We ran DFT (PBE) on the point defect Pt_Pd (site 1 of 2) in monoclinic HfPd₂Si₄Ta [Pm] (12.5% Pt-doped, at a (100) biaxial strain of -1% (ordered structure's axes)) and found that its lattice constant a is 4.945 Å, its lattice constant b is 3.578 Å, its lattice constant c is 7.188 Å, its mean distance from the doped site to its 6 nearest neighbours is 2.601 Å and its change in volume per atom is -0.059 %.
We ran DFT (r2SCAN) on the neutral point defect V_Hf in tetragonal ordered Hf₀.₅Ti₀.₅O₂ [I4̄m2] (simulation box of 30 atoms) and found that its computed widest gap near the Fermi level is 2.353 eV and its computed gap between filled and empty levels is 0.256 eV. When Hf0.5Ti0.5O2 (orthorhombic, Pbcn) is measured, the optical gap is 3.42 eV (film, as deposited, indirect allowed transition, XPS Hf:Ti 0.48:0.52, optical absorption).
We ran DFT (PBE) on the orthorhombic CGeSi₂ (100) surface [Pmn2₁] (6.7 Å thick layer) and found that its electron affinity is 4.4 eV.
When a 2D form of orthorhombic magnesium dichloride [Pmma] (1-layer slab) is calculated with TPSS, the mean electron mass is 0.40 electron masses.
We ran DFT (LDA) on the (001) surface of Ta3Ge4Si2 [C2] (6.7 Å film) and found that its computed band gap is 0.0 eV.
When a 2D form of ordered Zr₀.₂₅Ti₀.₇₅Se₂ is calculated with hybrid DFT (HSE06) (remark: doubtful: it includes the strain energy of another functional's geometry), the energy of mixing from TiSe2 and ZrSe2 as such sheets is 20.81 meV/atom.
We ran PBE+D3(BJ) on face-centered cubic gold and found that its density of states within about 0.4 eV of the Fermi level is 0.304 states/eV per atom, its Drude plasma energy (mean over directions) is 8.924 eV and its resistivity times mean free path, ρλ (mean over directions) is 8.424 10⁻¹⁶ Ω m². In experiments on it, the plasma energy is 9.02 eV (Drude fit to measurements, epsilon infinity taken as 1).
We ran PW91 on a neutral Ga vacancy in Cu2ScGaO4 [P-3m1] (32-atom cell) and found that its net spin moment of the cell is 3 μB and its largest spin moment on one atom is 0.278 μB.
We ran RPBE on the point defect Bi_Ti in monoclinic N₃Ti₂Zr [C2/m] (1 of 10 replaced) and found that its density of states within about 0.4 eV of the Fermi level is 0.402 states/eV per atom.
When the point defect As_S (site 2 of 2) in trigonal Cd₃S₂Se [P3m1] (1 of 8 replaced) is calculated with PBEsol0, the computed gap between filled and empty levels is 0.000 eV.
We ran DFT (PBE) on the point defect Ni_Zn in rhombohedral ordered Mg₀.₅Zn₀.₅O [R3m] (1 of 7 replaced) and found that its net spin moment of the cell is 1.999 μB and its largest spin moment on one atom is 1.551 μB.
We ran DFT (PBEsol) on O substituting for N (next to 2 Al and 4 In) in Sc2In2AlN5 [Imm2] (20% O) and found that its computed gap between filled and empty levels is 0.000 eV.
We ran TASK on a neutral As vacancy (site 2 of 2) in Al2PAs [P-4m2] (24-atom cell) (remark: doubtful) and found that its net spin moment of the cell is 0.354 μB and its largest spin moment on one atom is 0.042 μB.
We ran DFT (PBEsol) on the point defect Ce_Sc (site 1 of 2) in rhombohedral AlInO₆Sc₂ [R3] (1 of 8 replaced) and found that its net spin moment of the cell is 0.925 μB and its largest spin moment on one atom is 0.786 μB.
We ran DFT (PBEsol) on cubic CoSiV [F4̄3m] and found that its mean electron mass is 0.35 electron masses.
When the (100) surface of TiSi [Cmmm] (3.6 Å film) is calculated with DFT (PBEsol), the work function is 3.8 eV.